{"compound": "NiAs-type SnPt", "space_group": "P6₃/mmc, hexagonal", "method": "GGA-PBEsol", "remark": "without LO-TO splitting", "highest-frequency Γ mode without LO–TO splitting [1/cm]": 191}
{"compound": "ordered Mg₀.₅Zn₀.₅Se", "space_group": "R-3m, rhombohedral", "system": "-1% [0001] uniaxial strain", "method": "GGA-PBEsol", "remark": "without LO-TO splitting", "highest-frequency Γ mode without LO–TO splitting [1/cm]": 274}
{"compound": "ordered LaAg₂Mg₀.₅Cd₀.₅", "space_group": "P4/mmm, tetragonal", "method": "GGA-PBE", "remark": "without LO-TO splitting", "highest-frequency Γ mode without LO–TO splitting [1/cm]": 169}
{"compound": "Au₃KNI", "space_group": "P3m1, trigonal", "method": "PET-OMAD-S (machine-learned potential)", "remark": "without LO-TO splitting", "highest-frequency Γ mode without LO–TO splitting [1/cm]": 504}